* Nb6CN2 (No. 163): DFT (PBEsol) atomic volume 13.3 Å³ per atom
* beta-cristobalite silica (No. 122): DFT (PBE) lowest ω_opt(Γ) (< 0 if imaginary) 123.5 1/cm, mean electronic dielectric constant ε∞ 2.199, static refractive index n(0) averaged over directions 1.483, optical anisotropy Δn (ne − no) 0.000 [experiment: SiO2 (amorphous): electronic permittivity 2.25, refractive index 1.46 (glass); SiO2 (quartz, P3121): size of the birefringence 0.009 (amethyst quartz)]